{"compound": "Pd₆Ge₂Sb", "space_group": "#189", "system": "(10-10)-oriented surface, slab thickness = 6.2 Å", "method": "r²SCAN", "work function [eV]": 4.51}
{"compound": "MnPd₂Ga", "space_group": "#139", "system": "(100)-oriented surface, slab thickness = 4.0 Å", "method": "r²SCAN", "density of states within about 0.2 eV of the Fermi level [states/eV per atom]": 0.449, "spin polarisation near the Fermi level [%]": 4.96, "largest spin moment on one atom [μB]": 4.428}